First-principles data

Formula, Space group, Case, Theory, Remark, Result
AlIn₃SbTe₃, Immm, -, PET-MAD-S 1.6 (machine-learned potential), doubtful: the cell and its end members may not have kept one structure, mixing energy relative to In₄SbTe₃ and Al₄SbTe₃ in the I4/mmm structure 21.90 meV per atom
Co₃Pt(100) surface, I4/mmm, 7.2 Å film, DFT (PBEsol), -, net magnetic moment μ 1.47 μB/atom
Sr₂OTe(110) surface, Cmcm, 8.1 Å film, r²SCAN+D3(BJ)-ATM, -, ionization potential 4.30 eV
Sr₃PdSn₃Bi₂(10-10) surface, P-62m, 14.1 Å film, MACE-MPA-0 (machine-learned potential), -, surface formation energy 0.36 J m-2